Simulation summary

Q: What does RPBE//r2SCAN+rVV10 give for the removal of one surface atom as SiBr2(g) on Br/Si(100), coverage 13.5 Br nm⁻², adsorbed on the clean p(2×2) buckled-dimer reconstruction (surface area of 1.18 nm² per cell) (remark: not checked against measurements; a rebuilt layer, which a real surface needn't reach; an upper bound)?
A: The removal energy (at the easiest site found, with any ligands taken from the surface) is 0.35 eV.